Calculated properties

α-quartz SiO2(0001) with a bare, siloxane-reconstructed surface, etch step (*O)3SiF + HF(g) + HF(g) → (*O)2SiF2 + *OH + HF(g) (HF breaking the Si-O back bond, with a second HF as the proton's relay; once the site has reacted with 1 HF), in-plane cell area of 1.44 nm²
functional: RPBE//r2SCAN+rVV10
remark: r2SCAN+rVV10 missed its lab check on barriers
activation barrier (from the adsorbed state): 0.96 eV
transition-state energy (relative to the separated reactants): 0.76 eV
reverse barrier (from the adsorbed products): 0.39 eV

hydrogen-passivated germanium (111) surface, reaction GaCH3(g) + H* → GaH(CH3)* (insertion in a surface bond) at a surface Ge atom, surface supercell of 1.25 nm²
functional: r2SCAN+rVV10
remark: not checked against measurements
activation barrier (from the adsorbed state): 0.44 eV
transition-state energy (relative to the separated reactants): 0.12 eV
reverse barrier: 1.64 eV
overall barrier (largest rise from any state to a later one): 0.44 eV

OH/NH-terminated β-Si3N4(0001) (6.0 OH/nm², 6.0 NH/nm²), etch step (*N)2(*NH)SiF + HF(g) → (*N)2SiF2···*NH2 (HF adding across the Si-N back bond (to *NH), with a neighbouring group of the surface as the proton's relay), in-plane cell area of 1.50 nm²
functional: HSE06-D3(BJ)//r2SCAN+rVV10 with a ωB97M-V cluster correction
remark: r2SCAN+rVV10 missed its lab check on barriers; the surface is metastable, as it has a lower form
activation barrier (from the adsorbed state): 1.37 eV

bare silicon (100) surface with p(2×2) buckled dimers, reaction SiH2(NHtBu)2 → SiH2(NHtBu)* + NHtBu* (dissociative adsorption), simulation cell of area 1.18 nm²
functional: r2SCAN+rVV10
remark: this method missed its lab check on barriers; crowded by its periodic images
activation barrier (from the adsorbed state): 0.48 eV
transition-state energy (relative to the separated reactants): -1.50 eV
reverse barrier: 1.08 eV
overall barrier (largest rise from any state to a later one): 0.48 eV